Simulation summary

* IrY₃O₇ (C222₁): SevenNet-l3i5 (machine-learned potential) (remark: not the ground state) average volume per atom 13.4 Å3/atom